DFT results

| compound | space group | system | theory | result | experimental value |
|---|---|---|---|---|---|
| LaPt4Zn | Cmmm | Hg substituting for Zn, 1 in 6 | DFT-r2SCAN | length of lattice vector a 5.525 Å; b lattice parameter 9.034 Å; c 4.452 Å; mean dopant–neighbour distance over the 8 closest atoms 2.755 Å; ΔV/V (per-atom volumes) 1.263 % | - |
| SnCd₂SiAs₄ | No. 82 | - | DFT-r2SCAN | length of lattice vector a 6.032 Å; c 11.48 Å | - |
| OsCs₂Cl₅Br | No. 107 | - | DFT-r2SCAN | length of lattice vector a 7.379 Å; c 10.34 Å; ρ 4.208 g/cm³; average nearest-neighbor distance 2.660 Å; minimum distance between any two atoms 2.342 Å | - |
| LiO₂ (lithium oxide) | No. 14 | - | DFT-r2SCAN | length of lattice vector a 4.593 Å; b lattice parameter 4.753 Å; c 6.354 Å | - |
| Ba-Pt-Ga compound BaPtGa | No. 129 | - | DFT-r2SCAN | length of lattice vector a 4.598 Å; c 7.174 Å; ρ 8.805 g/cm³; average nearest-neighbor distance 2.852 Å; minimum distance between any two atoms 2.588 Å | - |
| CaInN (calcium indium nitride) | No. 129 | - | DFT-r2SCAN | length of lattice vector a 3.657 Å; c 8.222 Å; ρ 5.102 g/cm³; average nearest-neighbor distance 2.171 Å; Ca–neighbour distance averaged over the 5 closest atoms 2.548 Å | - |
| Zr₂Co₆B (zirconium cobalt boride) | No. 225 | Cu on the Co site, substituted fraction x = 1/24 | DFT-r2SCAN | length of lattice vector a 7.526 Å; mean dopant–nearest-neighbour distance 2.039 Å; ΔV/V (per-atom volumes) 0.192 % | - |
| Ir3Si | I4/mcm | Mg substituting for Ir (13-fold site), 1 in 24 | DFT-r2SCAN | length of lattice vector a 5.258 Å; c 8.006 Å; mean dopant–neighbour distance over the 13 closest atoms 2.741 Å; ΔV/V (per-atom volumes) 0.293 % | - |
| Y2Se3 | C2/c | - | DFT-HSE06 | length of lattice vector a 7.195 Å; b lattice parameter 12.09 Å; c 7.027 Å; ρ 4.786 g/cm³; average nearest-neighbor distance 2.820 Å; angle β between the conventional lattice vectors a and c 109.7 deg | Y2Se3 (Fddd): density 5.13 g/cm³ |
| SrRhAl₄Si₂ (strontium rhodium aluminum silicide) | No. 123 | Hg on the Al site, substituted fraction x = 1/16 | DFT-r2SCAN | length of lattice vector a 4.212 Å; c 8.366 Å; mean dopant–neighbour distance over the 9 closest atoms 2.848 Å; ΔV/V (per-atom volumes) 1.040 % | - |
| PtTa₂Se₆ (platinum tantalum selenide) | - | Sn on the Ta site in a sheet, substituted fraction x = 1/6 | DFT-r2SCAN | length of lattice vector a 3.448 Å; b lattice parameter 19.19 Å; thickness between the outermost atoms 4.042 Å; mean dopant–neighbour distance over the 7 closest atoms 2.792 Å; change in the in-plane area per atom 1.869 % | - |
| GeF₂ | No. 19 | Cu on the Ge site, substituted fraction x = 1/8 | r2SCAN+rVV10 | length of lattice vector a 4.794 Å; b lattice parameter 4.768 Å; c 8.167 Å; mean dopant–neighbour distance over the 2 closest atoms 1.866 Å; ΔV/V (per-atom volumes) 1.485 % | - |
| tetragonal BaO₂ | No. 139 | - | DFT-r2SCAN | length of lattice vector a 3.810 Å; c 6.856 Å | a = 3.816, c = 6.851 Å (C11, tetragonal) |
| Ag-Al compound Ag₃Al₅ | No. 156 | Zn on the Ag site (site 2 of 6), doped with 16.7% zinc | DFT-r2SCAN | length of lattice vector a 2.898 Å; c 35.72 Å; mean dopant–neighbour distance over the 12 closest atoms 2.814 Å; ΔV/V (per-atom volumes) -1.102 % | - |
| Zr2Ni2Ag | P4/mbm | - | DFT-r2SCAN | length of lattice vector a 7.096 Å; c 3.271 Å | - |
| Nb-Au compound Nb₃Au₂ | No. 139 | vanadium on the Nb site (next to 2 Au and 12 Nb), substituted fraction x = 1/15 | DFT-r2SCAN | length of lattice vector a 3.383 Å; c 15.31 Å; mean dopant–neighbour distance over the 14 closest atoms 3.001 Å; ΔV/V (per-atom volumes) -1.007 % | - |
| Pd20Te7 | R-3 | S substituting for Te (12-fold site), 1 in 14 | DFT-PBEsol | length of lattice vector a 11.78 Å; c 11.15 Å; mean dopant–neighbour distance over the 12 closest atoms 2.827 Å; ΔV/V (per-atom volumes) -0.704 % | - |
| Mg2Y2Cu | Ibam | - | DFT-r2SCAN | length of lattice vector a 6.428 Å; b lattice parameter 13.64 Å; c 5.515 Å; ρ 3.984 g/cm³; average nearest-neighbor distance 2.841 Å; minimum distance between any two atoms 2.757 Å | - |
| ScGe2Sb3Te8 | Cm | - | r2SCAN+rVV10 | length of lattice vector a 27.78 Å; b lattice parameter 4.196 Å; c 7.275 Å; ρ 6.196 g/cm³; average nearest-neighbor distance 2.915 Å; angle β between the conventional lattice vectors a and c 94.78 deg | - |
| PdAg | P-6m2 | - | DFT-r2SCAN | length of lattice vector a 2.820 Å; c 4.644 Å; ρ 11.13 g/cm³; average nearest-neighbor distance 2.820 Å; minimum distance between any two atoms 2.820 Å | - |
| Ge2As2Te5 | P-3m1 | Sb substituting for As, 1 in 8 | r2SCAN+rVV10 | length of lattice vector a 4.129 Å; c 16.97 Å; mean dopant–neighbour distance over the 6 closest atoms 3.036 Å; ΔV/V (per-atom volumes) 1.290 % | - |
| Cd₇MgSSe₇ | No. 156 | Al on the Cd site (site 6 of 7), substituted fraction x = 1/21 | DFT-r2SCAN | length of lattice vector a 4.307 Å; c 27.93 Å; mean dopant–neighbour distance over the 4 closest atoms 2.428 Å; ΔV/V (per-atom volumes) -0.158 % | - |
| HfCoSi (hafnium cobalt silicide) | No. 129 | - | DFT-r2SCAN | length of lattice vector a 3.705 Å; c 6.322 Å; ρ 10.16 g/cm³; average nearest-neighbor distance 2.444 Å; minimum distance between any two atoms 2.307 Å | - |
| Ca3HfPd4 | P4/mmm | - | DFT-r2SCAN | length of lattice vector a 3.409 Å; c 14.32 Å | - |
| Ti3Pd5 | P4/mmm | Sn substituting for Pd (next to 2 Pd and 8 Ti), 1 in 20 | DFT-r2SCAN | length of lattice vector a 3.293 Å; c 11.48 Å; mean dopant–neighbour distance over the 10 closest atoms 2.856 Å; ΔV/V (per-atom volumes) 1.327 % | - |
| orthorhombic perovskite GaYO₃ | - | La on the Y site, substituted fraction x = 1/8 | DFT-HSE06 | length of lattice vector a 5.531 Å; b lattice parameter 7.573 Å; c 5.284 Å; mean dopant–neighbour distance over the 8 closest atoms 2.518 Å; ΔV/V (per-atom volumes) 1.143 % | - |
| Sc-Ti-Ni-Al compound ScTiNi₄Al₂ | No. 123 | - | DFT-r2SCAN | length of lattice vector a 4.184 Å; c 5.957 Å; ρ 6.074 g/cm³; average nearest-neighbor distance 2.541 Å; Sc–neighbour distance averaged over the 14 closest atoms 2.772 Å | - |
| CaCu₂Si (calcium copper silicide) | No. 194 | Ag on the Cu site, substituted fraction x = 1/16 | DFT-r2SCAN | length of lattice vector a 4.081 Å; c 9.943 Å; mean dopant–neighbour distance over the 6 closest atoms 2.603 Å; ΔV/V (per-atom volumes) 1.144 % | - |
| A15 V3Au | Pm-3n | As substituting for Au, 1 in 8 | DFT-r2SCAN | length of lattice vector a 4.824 Å; mean dopant–neighbour distance over the 12 closest atoms 2.618 Å; ΔV/V (per-atom volumes) -0.979 % | - |
| Ba-Ca-Mg compound BaCaMg | No. 12 | Zn on the Mg site, substituted fraction x = 1/12 | DFT-r2SCAN | length of lattice vector a 12.13 Å; b lattice parameter 7.108 Å; c 7.498 Å; mean dopant–neighbour distance over the 12 closest atoms 3.828 Å; ΔV/V (per-atom volumes) -1.254 % | - |
| Sn2AsTe | R3m | - | DFT-r2SCAN | length of lattice vector a 4.133 Å; c 23.42 Å; ρ 6.327 g/cm³; average nearest-neighbor distance 2.879 Å; minimum distance between any two atoms 2.782 Å | - |
| Sn₄Sb₃Te | No. 65 | - | DFT-r2SCAN | length of lattice vector a 8.709 Å; b lattice parameter 12.33 Å; c 4.391 Å | - |